amorphous phase of InGaZnO4, reaction Zn-O + NH3 → Zn-NH2 + H-O of one molecule with one Zn-O bond, at a representative 2.01 Å Zn–O bond, attacked Zn coordinated by 4 O, leaving O by 2 Zn and 2 In at 107°, 118° and 127° to the bond by r2SCAN on r2SCAN+rVV10 geometries (remark: the same calculation in r2SCAN+rVV10 missed its lab check on reaction energies; a learned potential made the glass; other bonds change too; the search is unsure in glasses with a metal; the molecule falls apart with next to no barrier) -> ΔE_rxn (vs. free molecule + empty glass, negative = favourable) 1.69 eV
RuAl(110), Al/Ru-terminated: cyclo[CH2CH2CH2CH2CH2]* → cyclo[CH2CH2CH2CH2CH]* + H* by rev-vdW-DF2 (remark: not checked against measurements) -> reaction energy with each species adsorbed separately -0.19 eV
hydrogenated amorphous SiCN with 21 atomic percent hydrogen (simulated as Si46N32C26H28), reaction Si-H + HBr → Si-Br + H2 of one molecule with one Si-H bond, at one 1.49 Å bond picked for a low transition state, with the attacked Si bonded to H at 1.49, N at 1.81, C at 1.94 and C at 2.13 Å, and the leaving H to 1 Si by r2SCAN on r2SCAN+rVV10 geometries (remark: the same calculation in r2SCAN+rVV10 missed its lab check on reaction energies; the glass is a bond-switching model; this glass's gap and easiest reactions may be those of defects) -> overall reaction energy from the separated molecule and glass to the reacted glass and gaseous by-product (negative if exothermic) -0.53 eV
otherwise clean AlAs(110), reaction CH3* + H* → CH4(g) (recombinative desorption) at two top atoms that face each other across a trough (Al-CH3 and As-H), cell area 1.36 nm² by rev-vdW-DF2//r2SCAN+rVV10 (remark: not checked against measurements) -> ΔE_rxn (to separated products) -0.42 eV, ΔE_rxn to the adsorbed products, prior to product desorption -0.59 eV, volatile by-product desorption energy 0.17 eV
elementary step Hf(NH2)F3* → Hf(NH)F3* + H* at the Hf/N-terminated (100) surface of HfN by rev-vdW-DF2 (remark: this method puts whole depositions too far uphill) -> reaction energy with each species adsorbed separately -0.34 eV
bare cubic TaN(100), distorted, reaction Hf(NMe2)3* → Hf(NMe2)2* + NMe2* (further dissociation; following Hf(NMe2)4 → Hf(NMe2)3* + NMe2*; the grafted Hf is bonded to one N of the surface), 1.54 nm² cell by r2SCAN+rVV10 (remark: not checked against measurements; its electronic state is in doubt; the ideal slab's distortion is peculiar to this cell) -> reaction energy ΔE 1.06 eV, reaction energy to the product at the most stable site found 0.76 eV
CHCCHCC(a) → CHCCHC(a) + C(a) on the iridium (100) surface by r2SCAN+rVV10//rev-vdW-DF2 (remark: not checked against measurements) -> reaction energy with each species adsorbed separately -0.66 eV
α-cristobalite SiO2(101) surface with 4.9 single silanol groups/nm², reaction O-Al(iBu)2* → O-AlH(iBu)* + Me2C=CH2 (β-hydride elimination; following O-H* + Al(iBu)3 → O-Al(iBu)2* + isobutane; the grafted Al is bonded to one O and one OH of the surface), cell area 1.63 nm² by HSE06-D3(BJ)//r2SCAN+rVV10 with a ωB97M-V cluster correction (remark: not checked against measurements) -> ΔE_rxn (to separated products) 2.05 eV, ΔE_rxn to the adsorbed products, prior to product desorption 1.25 eV, volatile by-product desorption energy 0.79 eV